DFT results

* Hf2Ge in I4/mcm, Si(Ge), site fraction 1/8: MS0 DOS within ~0.4 eV of EF 0.430 states/eV per atom
* WIrRhAl in I4/mmm: LDA DOS within ~0.4 eV of EF 0.322 states/eV per atom, WRh2Al–WIr2Al mixing energy (P4/mmm endmembers as reference) -8.298 meV per atom
* Ti2MoCoIr2Si3 in Amm2: PBEsol DOS within ~0.4 eV of EF 0.743 states/eV per atom, Ti2MoCo3Si3–Ti2MoIr3Si3 mixing energy (Amm2 endmembers as reference) -3.777 meV per atom
* Y3PdAg2 in P-3m1: LDA DOS within ~0.4 eV of EF 0.742 states/eV per atom
* MgAuZn2 in I4/mmm, Cd substituting for Zn, 1 in 16: HSE06 (remark: doubtful) DOS within ~0.4 eV of EF 0.208 states/eV per atom
* Ti3NbN4 in Pm-3m, Ta substituting for Nb, 1 in 4: r²SCAN DOS within ~0.4 eV of EF 0.436 states/eV per atom
* TiW7 in P-4m2: HSE06 DOS within ~0.4 eV of EF 0.531 states/eV per atom
* MnFe2Pt2Ni in P4/mmm, Al(Fe) (site 3 of 3), site fraction 1/16: r²SCAN (remark: not the ground state) DOS within ~0.4 eV of EF 0.587 states/eV per atom, near-EF spin polarization -53.22 %, total spin moment per cell 91.17 μB, maximum local spin moment 3.893 μB
* HfZrCTe in P-3m1, W(Hf), site fraction 1/8: r²SCAN DOS within ~0.4 eV of EF 0.278 states/eV per atom
* BaHfP2 in R-3m, neutral v(Ba), periodic cell with 28 atoms: PBEsol DOS within ~0.4 eV of EF 0.337 states/eV per atom
* Ti2In5 in P4/mbm, Ti-site vanadium, site fraction 1/8: r²SCAN DOS within ~0.4 eV of EF 0.603 states/eV per atom
* HfCo4Al3 in P4/mmm: r²SCAN DOS within ~0.4 eV of EF 0.401 states/eV per atom, near-EF spin polarization 45.72 %, maximum local spin moment 0.554 μB